Calculated properties

Task: estimate the PBEsol result for cubic Al3InN4 in Pm-3m (remark: doubtful: it includes the strain energy of another functional's geometry).
Answer: mixing energy relative to AlN and InN in the Fm-3m structure 251.8 meV atom⁻¹

Q: What does PBEsol give for cubic AlIn3N4 in Pm-3m (remark: doubtful: it includes the strain energy of another functional's geometry)?
A: The mixing energy relative to AlN and InN in the Fm-3m structure is 182.9 meV atom⁻¹.